Calculated properties

r²SCAN+rVV10 gives a surface O atom (bonded to 3 Cu, and to Al of the adsorbate; 0.4 Å below the adsorbate-free surface's top heavy atom) beside reacted AlMe2Cl (split into CH3AlCl (on Cu and O) and CH3O (with O from the slab, with no bond to the surface)) on clean Cu2O(111) (surface concentration Γ = 0.81 nm⁻²) (remark: another termination may be more stable; the surface is metastable, as it has a lower form; other products may be lower) a shortest bond length O-Cu of 1.87 Å, a longest bond length O-Cu of 2.07 Å and a bond length O-Al (to the adsorbate) of 1.77 Å.